Simulation summary

one copper atom incorporated on the silicon sublattice of ScSi at 0.4 Å below the scandium-terminated (010) face, axes c < a < b | r²SCAN+rVV10 on rescaled rev-vdW-DF2 geometries (remark: the same calculation in rev-vdW-DF2 missed its lab check on pure metals; reference state: run without spin, though it may be magnetic) | ΔE<sub>seg</sub> (this site minus the equivalent site at 5.4 Å depth): -0.22 eV
GaAs (F-43m), Sn on Ga's site at the antiphase boundary on (110), after sliding sideways from the ideal structure, charge +1 | HSE06 on r²SCAN geometries (VASP) (remark: not checked against measurements) | E<sub>seg</sub> at the site nearest the fault plane, negative for binding: -0.274 eV
Si_Ir antisite 0.6 Å below the Si-terminated IrSi(011) surface, cell edges b₀ < a₀ < c₀, Si sits off the site in the optimized structure | r²SCAN+rVV10 on rescaled rev-vdW-DF2 geometries (remark: the same calculation in rev-vdW-DF2 missed its lab check on pure metals; metastable, as the impurity lies lower away from the site; reference state: a whole plane shifted sideways, so it may depend on the slab's size) | ΔE<sub>seg</sub> (this site minus the equivalent site at 3.5 Å depth): -0.61 eV
molybdenum (Im-3m), S substituting for Mo at the unstable stacking fault for 1/2[1-11] slip on (110) | r2SCAN (remark: not checked against measurements; the reference site may not be converged) | E<sub>seg</sub> at the site nearest the fault plane, negative for binding: -1.257 eV | change in fault energy per 1% of sites, estimated for a dilute random solid solution: -68.4 mJ/m²